Computed values

compound  space group  case  theory  D(E) averaged from about 0.4 eV below to about 0.4 eV above E<sub>F</sub> [states/eV per atom]
Ti<sub>3</sub>Ta<sub>3</sub>Al<sub>2</sub>C<sub>4</sub>  P-3m1, trigonal  neutral Ti monovacancy (V<sub>Ti</sub>) (3-fold site), periodic cell with 48 atoms  DFT (PBE)  0.355